Simulation summary

Task: estimate the r2SCANh result for boron sulfide [Cmc2_1, no. 36].
Answer: calculated smallest direct gap 3.075 eV

Q: What does HSE06 give for InAlB2P4 [Pmm2, no. 25] (at a pressure of 2.5 GPa)?
A: The calculated smallest direct gap is 1.056 eV.

Task: estimate the GW (G0W0@HSE06) result for LiRbS [P42/mmc].
Answer: calculated smallest direct gap 3.811 eV

Q: What does rVV10 give for In2GaF5 (indium gallium fluoride) [I4mm, no. 107]?
A: The calculated smallest direct gap is 2.652 eV.

Q: What does GW (G0W0@r2SCAN) give for ZnScAlSe3Te [P1, no. 1] (cell parameters taken from ZnGaAlSe3Te)?
A: The calculated smallest direct gap is 3.069 eV.

Q: What does HSE06+D3(BJ) give for TiZrSnS6 (titanium zirconium tin sulfide) [Cm, no. 8] (+1.6% biaxial strain parallel to (001))?
A: The calculated smallest direct gap is 1.442 eV, the energy relative to the unstrained cell is 3.463 meV/atom and the mean in-plane stress, positive in tension is 1.607 GPa.

Q: What does r2SCAN give for Ba5Te3SSe [Cm, no. 8]?
A: The calculated smallest direct gap is 2.316 eV.

Q: What does DD-PBE0 give for CaHg2Cd2S5 (calcium mercury cadmium sulfide) [Imm2, no. 44]?
A: The calculated smallest direct gap is 1.675 eV.